DFT results

Sr3Al2As3P (C2); PBEsol; longitudinal speed of sound in a polycrystal 4.688 km/s; transverse speed of sound in a polycrystal 2.696 km/s; elastic Debye temperature 301.8 K
BaAg5 (F-43m); PET-OMat-S (machine-learned potential); longitudinal speed of sound in a polycrystal 2.734 km/s; transverse speed of sound in a polycrystal 0.906 km/s; elastic Debye temperature 108.5 K
TaNb2 (Cmmm); PBEsol; longitudinal speed of sound in a polycrystal 4.680 km/s; transverse speed of sound in a polycrystal 2.008 km/s; elastic Debye temperature 259.9 K
FeRhPt4 (Amm2); PBEsol; longitudinal speed of sound in a polycrystal 4.546 km/s; transverse speed of sound in a polycrystal 2.148 km/s; elastic Debye temperature 295.9 K
LiBa2NbO6 (Fm-3m); MACE-MPA-0 (machine-learned potential); longitudinal speed of sound in a polycrystal 4.608 km/s; transverse speed of sound in a polycrystal 2.272 km/s; elastic Debye temperature 312.6 K
Sc3Zr3Ru3Cu2Pt (Imm2); r2SCAN; longitudinal speed of sound in a polycrystal 5.035 km/s; transverse speed of sound in a polycrystal 2.346 km/s; elastic Debye temperature 305.0 K
HfAuCuIn (F-43m); PET-OMAD-S (machine-learned potential); longitudinal speed of sound in a polycrystal 3.591 km/s; transverse speed of sound in a polycrystal 1.453 km/s; elastic Debye temperature 189.2 K
AlIn5SbAs5 (P1); PBEsol; longitudinal speed of sound in a polycrystal 3.910 km/s; transverse speed of sound in a polycrystal 2.109 km/s; elastic Debye temperature 229.1 K
HgGaAlTe2SSe (P1); PBEsol; longitudinal speed of sound in a polycrystal 3.235 km/s; transverse speed of sound in a polycrystal 1.826 km/s; elastic Debye temperature 200.0 K
Ni7Zn (Fm-3m); MACE-MPA-0 (machine-learned potential); longitudinal speed of sound in a polycrystal 5.795 km/s; transverse speed of sound in a polycrystal 3.037 km/s; elastic Debye temperature 452.7 K
Al3InSe4 (Pm-3m); PBEsol; longitudinal speed of sound in a polycrystal 4.309 km/s; transverse speed of sound in a polycrystal 1.950 km/s; elastic Debye temperature 236.9 K
Ta3Co2Rh3 (Cmmm); PBEsol; longitudinal speed of sound in a polycrystal 5.149 km/s; transverse speed of sound in a polycrystal 2.542 km/s; elastic Debye temperature 351.3 K
MgZn2Cd2Te5 (P1); r2SCAN; longitudinal speed of sound in a polycrystal 3.551 km/s; transverse speed of sound in a polycrystal 1.823 km/s; elastic Debye temperature 191.2 K
ScAgIn2 (Fm-3m); HSE06; longitudinal speed of sound in a polycrystal 3.517 km/s; transverse speed of sound in a polycrystal 1.604 km/s; elastic Debye temperature 193.8 K
GaAl4As5 (R3m); PBEsol; longitudinal speed of sound in a polycrystal 5.582 km/s; transverse speed of sound in a polycrystal 3.163 km/s; elastic Debye temperature 369.2 K
BaCaZn2Ge2 (Imm2); PBEsol; longitudinal speed of sound in a polycrystal 4.196 km/s; transverse speed of sound in a polycrystal 2.453 km/s; elastic Debye temperature 280.3 K
TaMoSi (Fmmm); PBEsol; longitudinal speed of sound in a polycrystal 5.912 km/s; transverse speed of sound in a polycrystal 3.195 km/s; elastic Debye temperature 430.3 K
InGa2Al2P5 (Cm); PBEsol; longitudinal speed of sound in a polycrystal 6.245 km/s; transverse speed of sound in a polycrystal 3.519 km/s; elastic Debye temperature 421.1 K
MgTe (F-43m); PET-OMAD-S (machine-learned potential); longitudinal speed of sound in a polycrystal 3.725 km/s; transverse speed of sound in a polycrystal 1.541 km/s; elastic Debye temperature 161.3 K
AgCuSb (F-43m); PET-OMAD-S (machine-learned potential); longitudinal speed of sound in a polycrystal 3.635 km/s; transverse speed of sound in a polycrystal 1.546 km/s; elastic Debye temperature 195.4 K
Zn3GaN4 (P-43m); BEEF-vdW; longitudinal speed of sound in a polycrystal 5.857 km/s; transverse speed of sound in a polycrystal 2.773 km/s; elastic Debye temperature 402.2 K
LiTaPtZn (F-43m); PET-OMat-S (machine-learned potential); longitudinal speed of sound in a polycrystal 4.443 km/s; transverse speed of sound in a polycrystal 2.315 km/s; elastic Debye temperature 314.6 K
Y2Cu2GeSn (P3m1); PBEsol; longitudinal speed of sound in a polycrystal 4.959 km/s; transverse speed of sound in a polycrystal 2.917 km/s; elastic Debye temperature 357.4 K
Sr6ZrSe8 (Fm-3m); PET-OMAD-S (machine-learned potential); longitudinal speed of sound in a polycrystal 4.274 km/s; transverse speed of sound in a polycrystal 2.582 km/s; elastic Debye temperature 271.7 K
KNa2Sb (Fm-3m); PET-OMat-S (machine-learned potential); longitudinal speed of sound in a polycrystal 3.365 km/s; transverse speed of sound in a polycrystal 1.961 km/s; elastic Debye temperature 209.0 K
VMo3 (Fm-3m); PET-OMAD-S (machine-learned potential); longitudinal speed of sound in a polycrystal 6.054 km/s; transverse speed of sound in a polycrystal 2.938 km/s; elastic Debye temperature 401.2 K
Ti3RuZnCd (I4/mmm); r2SCAN; longitudinal speed of sound in a polycrystal 5.467 km/s; transverse speed of sound in a polycrystal 2.847 km/s; elastic Debye temperature 375.9 K
RbK2P (Fm-3m); MACE-MPA-0+D3(BJ) (machine-learned potential); longitudinal speed of sound in a polycrystal 4.171 km/s; transverse speed of sound in a polycrystal 2.192 km/s; elastic Debye temperature 235.6 K
Mo2MnVPt4 (Cmmm); PBEsol; longitudinal speed of sound in a polycrystal 5.450 km/s; transverse speed of sound in a polycrystal 3.049 km/s; elastic Debye temperature 416.3 K
KBaSb (F-43m); PET-MAD-S 1.6 (machine-learned potential); longitudinal speed of sound in a polycrystal 3.126 km/s; transverse speed of sound in a polycrystal 1.770 km/s; elastic Debye temperature 162.9 K
Ti2CrMn2Fe (C2/m); PBEsol; longitudinal speed of sound in a polycrystal 6.652 km/s; transverse speed of sound in a polycrystal 3.282 km/s; elastic Debye temperature 474.3 K
IrPt3Si8 (Pm-3m); MACE-MPA-0 (machine-learned potential); longitudinal speed of sound in a polycrystal 4.811 km/s; transverse speed of sound in a polycrystal 1.891 km/s; elastic Debye temperature 252.0 K